Q: What does r²SCAN give for ZnCdHg2S3Se (Pm) (remark: doubtful)?
A: The hole conductivity effective mass (directional harmonic mean) is 0.184 m₀.

Q: What does PBEsol+D3(BJ) give for BiSr₄SbO (Cmcm, No. 63)?
A: The hole conductivity effective mass (directional harmonic mean) is 0.209 m₀.

Task: estimate the HSE06 result for GaAl3AsPSb2 (Cm).
Answer: hole conductivity effective mass (directional harmonic mean) 0.199 m₀, isotropic shear modulus μ (Hill approximation) 39.53 GPa, Hill-averaged Young's modulus 98.92 GPa, mixing energy relative to GaAl₃As₂Sb₂ and GaAl₃P₂Sb₂ in the Cm structure -2.129 meV/atom, Poisson's ratio (Voigt–Reuss–Hill average) 0.251 and Vickers hardness HV from an empirical formula 5.969 GPa

Q: What does HSE06 give for Ga₄ZnMgSe₆Te₂ (C2, No. 5)?
A: The hole conductivity effective mass (directional harmonic mean) is 0.380 m₀ and the mixing energy relative to MgGa₂Se₃Te and ZnGa₂Se₃Te in the C2 structure is 15.84 meV/atom.

Task: estimate the r²SCAN result for K₂Rb₂OBr₂ (I4/mmm, No. 139) (remark: doubtful).
Answer: hole conductivity effective mass (directional harmonic mean) 1.661 m₀

Task: estimate the r2SCAN+D3(BJ) result for an atomically thin sheet of ZrOTe (P4/nmm, No. 129) (1 layer thick).
Answer: hole conductivity effective mass (directional harmonic mean) 0.324 m₀

Task: estimate the r²SCAN result for PtCs₂F₄Cl₂ (I4/mmm, No. 139).
Answer: hole conductivity effective mass (directional harmonic mean) 2.467 m₀

Task: estimate the r2SCAN+rVV10 result for Rb2K2Mg4Bi3Sb (I4mm) (remark: doubtful).
Answer: hole conductivity effective mass (directional harmonic mean) 0.470 m₀

Q: What does WC give for Ti₂HfMg₃N₆ (C2/m, No. 12)?
A: The hole conductivity effective mass (directional harmonic mean) is 0.417 m₀.

Task: estimate the N12 result for Cs2SnCl4Br2 (I4/mmm) (remark: doubtful).
Answer: hole conductivity effective mass (directional harmonic mean) 1.822 m₀

Task: estimate the r²SCAN result for Cd₃Mg₂S₂Se₃ (Cm, No. 8).
Answer: hole conductivity effective mass (directional harmonic mean) 0.610 m₀

Task: estimate the PBEsol result for SrBa₃N₂FBr (Pm, No. 6) (remark: doubtful).
Answer: hole conductivity effective mass (directional harmonic mean) 4.266 m₀

Task: estimate the GLLB-SC result for Zn₃SiGe₂P₆ (C2, No. 5).
Answer: hole conductivity effective mass (directional harmonic mean) 0.242 m₀

Task: estimate the PBEsol result for SnAl₂Te (I-42d, No. 122).
Answer: hole conductivity effective mass (directional harmonic mean) 0.178 m₀, isotropic shear modulus μ (Hill approximation) 23.16 GPa, Hill-averaged Young's modulus 59.41 GPa, elastic stiffness c11 65.95 GPa, elastic stiffness c12 36.45 GPa and elastic stiffness c13 34.25 GPa

Q: What does r²SCAN give for Li4ZnN2 (R-3m)?
A: The hole conductivity effective mass (directional harmonic mean) is 1.218 m₀.

Q: What does r2SCAN+D3(BJ) give for an atomically thin sheet of Mo₃W₂S₆Se₄ (Cm, No. 8) (2-layer stack)?
A: The hole conductivity effective mass (directional harmonic mean) is 1.135 m₀.

Q: What does r2SCAN+SOC give for Fr3CuAg2Sb2 (C2/m)?
A: The hole conductivity effective mass (directional harmonic mean) is 0.772 m₀.

Q: What does r²SCAN give for Cu₂SrBa₃As₂O₂ (Pm, No. 6)?
A: The hole conductivity effective mass (directional harmonic mean) is 0.386 m₀, the isotropic shear modulus μ (Hill approximation) is 30.34 GPa, the Hill-averaged Young's modulus is 76.66 GPa, the mixing energy relative to Ba₂CuAsO and Sr₂CuAsO in the P21/m structure is 15.72 meV/atom, the Poisson's ratio (Voigt–Reuss–Hill average) is 0.263 and the polycrystalline longitudinal sound velocity is 4.091 km/s.

Task: estimate the PBEsol result for Cu₂SiS₂Se (Imm2, No. 44) (remark: doubtful: the gap is so narrow that the bands may be inverted).
Answer: hole conductivity effective mass (directional harmonic mean) 0.245 m₀

Task: estimate the PBEsol result for Li2SiTeSe2 (Cmc21).
Answer: hole conductivity effective mass (directional harmonic mean) 0.487 m₀, isotropic shear modulus μ (Hill approximation) 11.43 GPa, Hill-averaged Young's modulus 30.30 GPa, highest Gamma-point phonon wavenumber of the calculated cell 453.0 cm^-1, Poisson's ratio (Voigt–Reuss–Hill average) 0.326 and polycrystalline longitudinal sound velocity 3.466 km/s

Task: estimate the r²SCAN result for GaAuS₂ (R-3m, No. 166).
Answer: hole conductivity effective mass (directional harmonic mean) 0.551 m₀

Task: estimate the HLE16 result for Sb₄STe₅ (C2/m, No. 12).
Answer: hole conductivity effective mass (directional harmonic mean) 0.148 m₀

Task: estimate the vdW-DF3-opt1 result for Bi₂BaB₂O₇ (R32, No. 155).
Answer: hole conductivity effective mass (directional harmonic mean) 1.355 m₀

Task: estimate the r²SCAN result for silver(III) oxide (Ag₂O₃) (Fdd2, No. 43) (remark: doubtful).
Answer: hole conductivity effective mass (directional harmonic mean) 2.955 m₀

Task: estimate the rVV10 result for Hf2SnS6 (P-31m) (remark: doubtful: the gap is so narrow that the bands may be inverted).
Answer: hole conductivity effective mass (directional harmonic mean) 0.674 m₀

Q: What does HSE06 give for Cu2CdSnS4 (Fmm2)?
A: The hole conductivity effective mass (directional harmonic mean) is 0.381 m₀.

Task: estimate the r²SCAN result for SnGe5Se12 (C2) (remark: doubtful).
Answer: hole conductivity effective mass (directional harmonic mean) 2.216 m₀

Task: estimate the r2SCAN+rVV10 result for Mo₄SeS₂Te₅ (Cm, No. 8).
Answer: hole conductivity effective mass (directional harmonic mean) 1.497 m₀ and mixing energy relative to Mo₄S₃Te₅ and Mo₄Se₃Te₅ in the Cm structure -4.397 meV/atom

Q: What does PBEsol give for Au₂Ca₃BaO₄Cl₂ (Pm, No. 6)?
A: The hole conductivity effective mass (directional harmonic mean) is 2.989 m₀, the isotropic shear modulus μ (Hill approximation) is 19.55 GPa, the Hill-averaged Young's modulus is 52.48 GPa, the highest Gamma-point phonon wavenumber of the calculated cell is 606.5 cm^-1, the mixing energy relative to Ba₂AuO₂Cl and Ca₂AuO₂Cl in the R-3m structure is 27.91 meV/atom and the Poisson's ratio (Voigt–Reuss–Hill average) is 0.342.

Q: What does LDA give for BaZnSe2 (P42/m)?
A: The hole conductivity effective mass (directional harmonic mean) is 0.603 m₀.

Q: What does r2SCAN+SOC give for RbAlS2 (Ama2) (remark: doubtful)?
A: The hole conductivity effective mass (directional harmonic mean) is 2.492 m₀.

Task: estimate the r2SCAN+D3(BJ) result for AlGaInTe₃ (Cm, No. 8).
Answer: hole conductivity effective mass (directional harmonic mean) 0.656 m₀ and mixing energy relative to Ga₂AlTe₃ and In₂AlTe₃ in the C2/m structure 8.661 meV/atom